monoclinic HfO2 [#14], complex of a C substitutional on O and a Sn substitutional on Hf by r2SCAN → binding energy (positive if they attract) (C_O(+4) + Sn_Hf(0) → C_O–Sn_Hf(+4)) 0.47 eV, binding energy (positive if they attract) (C_O(+2) + Sn_Hf(0) → C_O–Sn_Hf(+2)) 0.86 eV, binding energy (positive if they attract) (C_O(-2) + Sn_Hf(0) → C_O–Sn_Hf(-2)) 0.87 eV
CuAl3P2Se2 [#115], Cu antisite on the Al site, defect at 1d (0, 0, 0.5), synthesis conditions under which it forms most readily by r2SCAN with HSE06 band edges (remark: further charges may be stable) → formation energy with Fermi level at valence band top (charge -2) 2.73 eV
silver zinc gallium selenide AgZn2GaSe4 [#121], H interstitial defect, in the growth limit that most favours this defect by r2SCAN with HSE06 band edges → formation energy with Fermi level at valence band top (charge +1) 0.66 eV, formation energy with Fermi level at valence band top (charge -1) 3.58 eV
niobium nickel telluride NbNiTe5 [#63], neutral Nb-site vacancy, niobium-rich environment by r2SCAN+rVV10 → unrelaxed formation energy 4.66 eV, change of net moment 0.0 μB
strontium copper oxide Sr3Cu2O5 [#71], (1 1 0) surface, top layer 2 O, then Sr3Cu2O3, from the bulk band edges by HSE06 → ionization energy 5.97 eV
K6Co2O7 [P21/c], (10-2) surface, ending in O over K, from the bulk band edges by HSE06 → electron affinity 1.43 eV
VO2 [Pbca], (001) surface, ending in O over O and V by r2SCAN → outer atoms move out from slab middle (O) 0.30 Å
iron niobium fluoride FeNbF6 [#2], (0 1 -1) surface, top layer F, then 2 F, from the bulk band edges by HSE06 → electron affinity 4.09 eV
(1 0 0) C15 HfZn2 surface [#227], top layer a half layer of Hf, then 2 Zn by r2SCAN → moment within spheres of topmost atoms (Hf) 0.51 μB
wurtzite AlN [P63mc], Mg on Al's site next to O on N's site by r2SCAN → lowest energy found relative to the nearest pair (charge 0, 3.08 Å apart) 0.67 eV, lowest energy found relative to the nearest pair (charge 0, 3.64 Å apart) 0.69 eV, lowest energy found relative to the nearest pair (charge 0, 4.37 Å apart) 0.69 eV
β-Ga2O3 [#12], complex of a N substitutional on O and a Sn substitutional on Ga by HSE06 → transition level above valence band (+2/+1) 1.15 eV, transition level below conduction band (+2/+1) 3.04 eV, transition level above valence band (+1/0) 1.71 eV, transition level below conduction band (+1/0) 2.47 eV
strontium magnesium nickel fluoride SrMg2NiF8 [#65], (1 1 0) surface, top layer a half layer of Mg, then F, from the bulk band edges by r2SCAN+U → electron affinity 2.44 eV
AgMg2InSe4 [Cm], (001) surface, ending in Se over In and, on the other side, ending in Se over Mg by r2SCAN+rVV10 → mean surface energy 0.58 J/m², mean tensile surface stress averaged over directions 0.8 N/m
silver magnesium indium telluride AgMg2InTe4 [#121], (1 1 0) surface, top layer AgInTe2, then Mg2Te2, from the bulk band edges by HSE06 → electron affinity 3.90 eV
C [Fd-3m], Be on C's site next to Sn on C's site by HSE06 (remark: shallow levels aren't counted) → highest stable charge 1 e, lowest stable charge -2 e
lead nickel fluoride PbNiF6 [#148], (01-12) surface, top layer F, then 2 F by r2SCAN+U → computed gap at face 2.04 eV
Ca3Pd2Ag [P4/mmm], (001) surface, ending in half a plane of Ag over Ca by r2SCAN → tensile surface stress averaged over directions 0.5 N/m
strontium calcium oxide SrCa5O6 [#12], Ca interstitial, in the growth limit that most favours this defect by r2SCAN with HSE06 band edges (remark: further charges may be stable) → formation energy with Fermi level in mid gap 3.51 eV
manganese rhodium arsenide MnRhAs [#189], (10-10) surface, top layer Mn, then As by r2SCAN → outer atoms move out from slab middle (Mn) -0.21 Å
MgHgO2 [R-3m], Cl on O's site, in equilibrium with the phases into which the crystal would decompose by r2SCAN with HSE06 band edges (remark: further charges may be stable) → formation energy with Fermi level in mid gap 2.27 eV
hexagonal GaN, complex of a Cd substitutional on Ga and a Ga-site vacancy by r2SCAN (remark: Cd_Ga–v_Ga(0) can rearrange into a lower defect; the host may rearrange around Cd_Ga–v_Ga(0); Cd_Ga–v_Ga can rearrange into a lower defect) → transition level above valence band (0/-2) 1.05 eV
Te2SO7 [#31], C substitutional on O, 4b position, fractional coordinates 0.24, 0.91, 0.87 by HSE06 (remark: further charges may be stable) → transition level above valence band (+4/+2) 1.67 eV, transition level below conduction band (+4/+2) 3.29 eV, transition level above valence band (+2/0) 1.90 eV, transition level below conduction band (+2/0) 3.06 eV, transition level above valence band (0/-2) 3.01 eV, transition level below conduction band (0/-2) 1.94 eV
iridium fluoride IrF5 [#15], (1 0 0) surface, top layer F, then F and IrF, from the bulk band edges by r2SCAN+rVV10 → ionization energy 8.67 eV
(1 0 0) Al2SiO4F2 surface [#62], top layer a half layer of O2F4, then 2 Al, from the bulk band edges by HSE06 → ionization energy 11.33 eV